| compound | case | theory | remark | gas-phase ΔEel part of the activation Gibbs energy at 25 °C [kJ mol⁻¹] | continuum solvation correction ΔΔG_solv to the free-energy barrier at 25 °C [kJ mol⁻¹] | vibrational zero-point term in the activation Gibbs energy at T = 25 °C [kJ mol⁻¹] | thermal enthalpy contribution to ΔG‡ at 25 °C [kJ mol⁻¹] | ΔG‡ − ΔH‡ at 25 °C (entropic term, −TΔS‡) [kJ mol⁻¹] |
|---|---|---|---|---|---|---|---|---|
| the aqueous cleavage of the Ge-Ge bond of Ge(OGeH3)(GeH3)2-GeH3 (a cluster model of germanium under its native oxide) by HF | 3 further explicit waters, etchant at 1 mol/L, direct path with no adduct | ωB97M-V/SMD//B3LYP-D4 | this method missed its lab check; ωB97M-V's barriers for Ge and SiGe are far above those from measured etch rates | 123.6 | -43.2 | 4.2 | -0.8 | 56.2 |
| the aqueous cleavage of the Si-Ge bond of Si(OH)3-Ge(SiH3)3 (a cluster model of SiGe) by OH⁻ | 3 further explicit waters, etchant at 1 mol/L, associative path | ωB97M-V/SMD//B3LYP-D4 | this method missed its lab check; ωB97M-V's barriers for Ge and SiGe are far above those from measured etch rates | 50.5 | 7.5 | -3.6 | -1.4 | 3.5 |